Simulation summary

trigonal MgZn3Se2Te2 (P3m1, No. 156) by PET-OMat-S (machine-learned potential) => lowest optical phonon at the zone centre (negative if imaginary) 18.78 cm⁻¹
L12 Pd3Au (Pm-3m, No. 221) by PBEsol (remark: without LO-TO splitting) => highest zone-center phonon 211 cm⁻¹